Calculated properties

formula	symmetry	case	method	remark	result
cobalt on the nitrogen site in freestanding monolayer h-BN	-	-	rev-vdW-DF2	such values missed their lab check	(1+/0) thermodynamic transition level above the valence band edge -0.03 eV; position of the +1/0 defect transition level relative to E$_{vac}$ -6.00 eV; (0/1−) thermodynamic transition level above the valence band edge 4.02 eV; position of the 0/-1 defect transition level relative to E$_{vac}$ -1.96 eV
Sc on W's site in free-standing monolayer 2H-WS2	-	-	HSE06	such values missed their lab check	(1−/2−) thermodynamic transition level above the valence band edge 2.11 eV; (1−/2−) thermodynamic transition level below the conduction band edge 0.25 eV; position of the -1/-2 defect transition level relative to E$_{vac}$ -4.00 eV
silicon (Si)	-	In substitutional adjacent to a vacancy (In$_{\mathrm{Si}}$–V$_{\mathrm{Si}}$), spin-polarized, total moment 1 μB at charge state 0 and 2 μB at charge state -1	HISS	it has rearranged away from the named sites; the spin is unsure; this method missed its lab check	(0/1−) thermodynamic transition level above the valence band edge 0.69 eV; (0/1−) thermodynamic transition level below the conduction band edge 0.73 eV
alpha-quartz SiO2	P3221	interstitial Si, net spin 0 μB at charge +4 and 1 μB at charge +3, in a metastable form at charge +3	HSE06	one charge is never the lowest (negative U); an unsure charge correction	(4+/3+) thermodynamic transition level above the valence band edge 3.13 eV; (4+/3+) thermodynamic transition level below the conduction band edge 4.69 eV
magnesium aluminum oxide spinel	Fd$\bar{3}$m	Co at the Mg position (Co$_{\mathrm{Mg}}$)	HSE06	less sure for a partly filled d or f shell; a charge may not be stable; the host's gap may be too narrow; this method missed its lab check	(2+/1+) thermodynamic transition level above the valence band edge 0.27 eV; (2+/1+) thermodynamic transition level below the conduction band edge 6.91 eV
rutile GeO2	P42/mnm	Ru on Ge's site, in its lowest form at each charge	r2SCAN	not checked against measurements	(0/1−) thermodynamic transition level above the valence band edge 2.26 eV; pressure coefficient of ε(0/-1) − E$_{V}$ 12 meV/GPa; pressure coefficient of the energy separation from the (0/-1) level up to the CBM 39 meV/GPa
K adsorbed on free-standing single-layer 2H-MoTe$_{2}$	-	-	dielectric-dependent range-separated hybrid r2SCAN	depends on the cell's size; such values missed their lab check	(1+/0) thermodynamic transition level above the valence band edge 1.27 eV; (1+/0) thermodynamic transition level below the conduction band edge 0.63 eV; position of the +1/0 defect transition level relative to E$_{vac}$ -4.13 eV
monoclinic HfO2	P21/c	As on Hf's site	G₀W₀@r2SCAN + r2SCAN relaxation energies	the host's gap may be too narrow; not converged with the cell's size; not checked against measurements	(1+/1−) thermodynamic transition level above the valence band edge 2.31 eV
AlSb	F-43m	interstitial Si	HSE06	a lower state may be missing; spin-orbit coupling matters here, and is left out; this method missed its lab check	(0/2−) thermodynamic transition level above the valence band edge 1.42 eV; (0/2−) thermodynamic transition level below the conduction band edge 0.33 eV
Al$_{7}$InN$_{8}$	Cm	Bi at the In position (Bi$_{\mathrm{In}}$), atomically ordered alloy	G₀W₀@r2SCAN + r2SCAN relaxation energies	spin-orbit coupling matters here, and is left out; the host's gap may be too narrow; not converged with the cell's size; not checked against measurements	(2+/1+) thermodynamic transition level above the valence band edge 2.09 eV; (1+/0) thermodynamic transition level above the valence band edge 2.87 eV
tetragonal perovskite barium titanium oxide	-	Ge at the Ba position (Ge$_{\mathrm{Ba}}$)	HSE06	the perfect host is probably unstable at 0 K; a charge may not be stable; the host's gap is unsure	(2+/1+) thermodynamic transition level above the valence band edge 1.81 eV; (2+/1+) thermodynamic transition level below the conduction band edge 1.56 eV; (1+/0) thermodynamic transition level above the valence band edge 1.83 eV; (1+/0) thermodynamic transition level below the conduction band edge 1.54 eV
rhombohedral aluminum trifluoride	-	C at the F position (C$_{\mathrm{F}}$)	G₀W₀@r2SCAN + r2SCAN relaxation energies	the host's gap may be too narrow; not converged with the cell's size; not checked against measurements	(1+/0) thermodynamic transition level above the valence band edge 6.61 eV
α-tellurium dioxide	-	C in an interstitial position (C$_{\mathrm{i}}$)	DD-RSH-CAM	a lower state may be missing; the host's gap may be too wide; this method missed its lab check	(4+/2+) thermodynamic transition level above the valence band edge 2.36 eV; (4+/2+) thermodynamic transition level below the conduction band edge 2.57 eV; (2+/0) thermodynamic transition level above the valence band edge 3.17 eV; (2+/0) thermodynamic transition level below the conduction band edge 1.76 eV; (0/1−) thermodynamic transition level above the valence band edge 3.54 eV; (0/1−) thermodynamic transition level below the conduction band edge 1.39 eV
Ge_Se point defect in suspended monolayer 2H-WSe$_{2}$	-	-	r2SCAN+rVV10+SOC	such values missed their lab check	(1+/0) thermodynamic transition level above the valence band edge -0.39 eV; (1+/0) thermodynamic transition level below the conduction band edge 1.80 eV; position of the +1/0 defect transition level relative to E$_{vac}$ -5.48 eV; (0/1−) thermodynamic transition level above the valence band edge 0.51 eV; (0/1−) thermodynamic transition level below the conduction band edge 0.91 eV; position of the 0/-1 defect transition level relative to E$_{vac}$ -4.58 eV
freestanding 1T-ZrS$_{2}$ monolayer with one O adatom	-	-	r2SCAN+rVV10+SOC	the same atoms are lower as another defect; an unsure charge correction; such values missed their lab check	(2+/1+) thermodynamic transition level above the valence band edge -0.46 eV; (2+/1+) thermodynamic transition level below the conduction band edge 1.96 eV; position of the +2/+1 defect transition level relative to E$_{vac}$ -7.22 eV
rhombohedral yttrium oxyfluoride	R$\bar{3}$m	B in an interstitial position (B$_{\mathrm{i}}$)	DD-RSH-CAM	a lower state may be missing; the host's gap may be too wide; this method missed its lab check	(3+/1+) thermodynamic transition level above the valence band edge 5.83 eV; (3+/1+) thermodynamic transition level below the conduction band edge 2.69 eV; (1+/0) thermodynamic transition level above the valence band edge 6.04 eV; (1+/0) thermodynamic transition level below the conduction band edge 2.48 eV; (2−/3−) thermodynamic transition level above the valence band edge 7.12 eV; (2−/3−) thermodynamic transition level below the conduction band edge 1.40 eV